At the DFT-r2SCAN level, the point defect As_Ge in Ti5Ge2Bi (space group Fmmm, no. 69) (1/8 substitution) shows a mean density of states in a window of roughly ±0.4 eV centred on EF of 0.923 states/eV per atom.
At the DFT (LDA) level, a (110) slab of Ti-Ru-Zn compound Ti3RuZn2 (space group P4/mmm, no. 123) (10.9 Å thick film) shows a work function of 4.6 eV.
At the rVV10 level, C3N (space group Cmmm) (remark: doubtful) shows a c-axis lattice parameter of 6.316 Å.
At the DFT-PBEsol level, the cesium gold hydride CsAuH3 (space group I4/mmm, no. 139) shows a heat of formation of -0.2 eV atom⁻¹.
According to DFT (LDA), Fe substituting for Ir (next to 6 Hf, 4 Ir and 2 Mg) in MgHf5Ir6 (space group C2/m) (1 in 12) has a mean density of states in a window of roughly ±0.4 eV centred on EF of 0.619 states/eV per atom.
According to DFT-HSE06, KMo3Te3 (space group P63/m) has a V/N of 27 Å³/atom.
At the MACE-MPA-0 (machine-learned potential) level, the point defect Pd_Nb (3-fold site) in barium niobium oxide Ba5Nb4O15 (space group P-3m1, no. 164) (1/4 substitution) shows a substitution energy of 9.4 eV.
At the DFT-PBEsol level, the cesium zinc indium chloride CsZnInCl6 (space group P312, no. 149) shows a shear modulus (VRH average) of 7.34 GPa, a Young's modulus E in the Hill approximation of 19.47 GPa, a stiffness matrix element C11 of 35.92 GPa, a stiffness matrix element C12 of 16.51 GPa and a stiffness matrix element C13 of 11.80 GPa.